First-principles data

| Compound | Symmetry | observed | Functional | Remark | Result |
|---|---|---|---|---|---|
| monoclinic Al₂GaSr₂ | C2/m, monoclinic | - | r²SCAN | - | formation enthalpy -0.3 eV/atom |
| K3Sr(BO3)2 | P-3m1 | - | r²SCAN | - | calculated band gap in the semiconducting spin channel 4.24 eV |
| orthorhombic Al₂CaPd | Cmcm, orthorhombic | - | r²SCAN | - | interband imaginary permittivity ε″ at 0.5 eV 47; interband imaginary permittivity ε″ at 0.75 eV 42; interband imaginary permittivity ε″ at 1 eV 29; interband imaginary permittivity ε″ at 1.25 eV 18; interband imaginary permittivity ε″ at 1.5 eV 12; interband imaginary permittivity ε″ at 2 eV 12 |
| triclinic C₁₄H₁₉NO₄ | P-1, triclinic | - | r2SCAN+rVV10 | - | electron density-of-states effective mass 5.1 m_0; effective conduction band density of states (300 K) 2.9e+20 cm^-3; ΔE to next CB 0.16 eV; valence-band hole effective mass 11 m_0; hole density-of-states effective mass 8.6 m_0; N_V (300 K) 6.4e+20 cm^-3 |
| cubic Au₃Bi₄Pr₃ | I-43d, cubic | - | r2SCAN+rVV10 | - | Bi-site V_zz -47.1 ×10²¹ V/m²; asymmetry parameter of the electric field gradient at Bi 0.00; unsigned quadrupole coupling constant (QCC) of Bi 480 MHz; highest-frequency Bi NQR line 80.1 MHz |
| DyPdAs | Pnma | - | r²SCAN | - | Pd–As nearest-neighbor distance 2.61 angstrom; Dy–As nearest-neighbor distance 2.90 angstrom |
| orthorhombic Se₉Sn₂Sr₄ | Pbam, orthorhombic | - | r2SCAN+rVV10 shifted to the HSE06 gap | - | static index of refraction (electronic only) 2.64; high-frequency relative permittivity 6.95; index of refraction n for 589 nm light 3.16; zero-frequency electronic birefringence Δn(0) 0.255; refractive-index anisotropy at 589 nm 0.636; photon energy hν at the 1 per micron onset of direct absorption 1.87 eV |
| monoclinic Al₂BiGa₄ | C2/m, monoclinic | - | r²SCAN | - | colour parameter L* 94; a* (CIELAB colour) 0.00; CIE b* 0.00; C* 0.00 |
| monoclinic Cl₄F₂K₂V | C2/m, monoclinic | - | HSE06 | - | calculated direct gap E_g^dir 3.06 eV |
| monoclinic NiPd₄Rh | C2/m, monoclinic | - | r²SCAN | - | Ni magnetic moment 1.21 Bohr magnetons; Rh magnetic moment 1.04 Bohr magnetons |
| orthorhombic Se₄Sr₂Zr | Pbam, orthorhombic | - | r2SCAN+rVV10 shifted to the HSE06 gap | - | static index of refraction (electronic only) 2.58; high-frequency relative permittivity 6.66; index of refraction n for 589 nm light 3.00; zero-frequency electronic birefringence Δn(0) 0.150; refractive-index anisotropy at 589 nm 0.540; photon energy hν at the 1 per micron onset of direct absorption 2.09 eV |
| monoclinic Ag₃Br₂Cl₆Ir | C2/m, monoclinic | - | r2SCAN+rVV10 | - | Ir–Cl nearest-neighbor distance 2.31 angstrom; Ag–Br nearest-neighbor distance 2.61 angstrom |
| orthorhombic BPd₃ | Pnma, orthorhombic | - | r²SCAN | - | avg. Bader vol. (Pd) 14.7 Å³; avg. Bader vol. (B) 6.7 Å³ |
| trigonal CrCuO₆Pt | P-31c, trigonal | - | r²SCAN | - | calculated band gap in the semiconducting spin channel 2.18 eV |
| rhombohedral CrF₁₀Mn₄ | R-3m, rhombohedral | - | r2SCAN+U | - | avg. Bader vol. (Mn) 9.9 Å³; avg. Bader vol. (Cr) 9.8 Å³; avg. Bader vol. (F) 12.4 Å³ |
| orthorhombic BS₃Zr₄ | Cmmm, orthorhombic | - | r²SCAN | - | ρλ figure of merit along the worst transport axis 29.3 ×10⁻¹⁶ Ω m² |
| monoclinic Fe₂PdPt₈ | C2/m, monoclinic | - | r²SCAN | - | calculated energy gap including spin-orbit interaction 0.00 eV |
| K3Ac3PaS8 | R-3m | - | r2SCAN+rVV10 | - | volume 32 A^3/atom |
| monoclinic F₆KLi₂Mo | C2, monoclinic | - | r2SCAN+U | - | effective hole mass along the crystallographic c axis 8.4 m_0 |
| cubic Mo₃NRu₂ | P4₁32, cubic | - | r²SCAN | - | avg. Bader vol. (Mo) 13.0 Å³; avg. Bader vol. (Ru) 15.4 Å³; avg. Bader vol. (N) 8.6 Å³ |
| orthorhombic CaRhSi₂ | Cmcm, orthorhombic | - | r²SCAN | elastically unstable | stiffness matrix element C44 53.6 GPa; stiffness matrix element C55 31.2 GPa; stiffness matrix element C66 -4.6 GPa |
| Mg8Au2In | C2/m | - | r²SCAN | - | calculated E_g 0.0 eV |
| cubic KO₃Ta | Pm-3m, cubic | electron mass 0.8 m_e (perovskite, density-of-states, Seebeck coefficient) | r²SCAN | - | electron effective mass 0.46 m_0 |
| hexagonal AlGaPt₂Zn₄ | P-6m2, hexagonal | - | r²SCAN | - | per-atom electron population of the occupied Pt(5d) states 9.2; normalized first moment of the occupied Pt 5d projected density of states about E_F -4.21 eV; per-atom electron population of the occupied Zn(3d) states 10; normalized first moment of the occupied Zn 3d projected density of states about E_F -7.56 eV; per-atom electron population of the occupied Ga(4s) states 1.4; normalized first moment of the occupied Ga 4s projected density of states about E_F -7.06 eV |
| hexagonal Al₃NiSc₃Sn₂ | P-62m, hexagonal | - | r²SCAN | - | unscreened Drude plasma frequency ħω_p 3.37 eV; lowest principal unscreened plasma frequency 2.72 eV; position of the lowest plasmon resonance 14.99 eV; solar absorptance of an opaque sample 48 %; visible light transmission (VLT) through a 10 nm film 26 %; bandwidth of hyperbolic dispersion 0.00 eV |
| monoclinic BaPtSr | C2/m, monoclinic | - | r2SCAN+rVV10 | - | interband imaginary permittivity ε″ at 0.5 eV 35; interband imaginary permittivity ε″ at 0.75 eV 25; interband imaginary permittivity ε″ at 1 eV 18; interband imaginary permittivity ε″ at 1.25 eV 15; interband imaginary permittivity ε″ at 1.5 eV 13; interband imaginary permittivity ε″ at 2 eV 6.1 |
| monoclinic Ag₂Cl₆HgK₂ | C2/m, monoclinic | - | r2SCAN+rVV10 | - | volume 26 A^3/atom |
| MgMn4O8 | P-1 | - | r2SCAN+U | - | linear pressure coefficient of E_g -2.5 meV/GPa; calculated bandgap volume deformation potential α_V 0.23 eV; calculated change in the smallest direct energy gap per unit volumetric strain 0.16 eV; fractional change in magnetic moment per fractional change in volume 0.19; bulk modulus 94.7 GPa |
| triclinic Cl₁₀In₆Ir | P-1, triclinic | - | r2SCAN+rVV10 | - | normalized first moment of the occupied Cl 3p projected density of states about E_F -3.17 eV |
| orthorhombic Fr₂HfLi₂Te₄ | C222, orthorhombic | - | r2SCAN+rVV10 shifted to the HSE06 gap | - | refractive index at 589 nm for light polarized along a 2.42; index of refraction for b-polarized light (589 nm) 2.41; refractive index n_c at 589 nm 2.40 |
| tetragonal AcK₂N₄Re | I-4, tetragonal | - | r²SCAN | - | formation enthalpy -0.7 eV/atom |
| hexagonal CsSe₂Y | P6₃/mmc, hexagonal | - | r2SCAN+rVV10 shifted to the HSE06 gap | - | ordinary index n_o at 589 nm (E ⊥ c) 2.42; refractive index n_c at 589 nm 2.34 |